KInGeTe$_{4}$ (I-4) by hybrid DFT (HSE06) -> computed bandgap energy 1.53 eV
Na$_{2}$UTcO$_{6}$ (P2$_{1}$/c) by DFT (r2SCAN) -> crystal density 6.37 g/cm^3, energy relative to competing phases 3 meV per atom, cohesive energy (E$_{coh}$) 5.56 eV/atom